With PBEsol, we obtain for InN (space group P4$_{2}$/mnm) an isotropic shear modulus μ (Hill approximation) of 44.71 GPa, a VRH Young's modulus of 119.9 GPa, an elastic constant C$_{11}$ of 159.9 GPa, an elastic constant C$_{12}$ of 95.01 GPa, an elastic constant C$_{13}$ of 100.6 GPa and an elastic constant C$_{33}$ of 234.2 GPa.